Simulation summary

1. Fe4Sb4Se3S (space group P1, no. 1), at p = 10 GPa: DFT (r2SCAN) (remark: doubtful) directionally averaged hole effective mass (harmonic mean) 0.871 m_0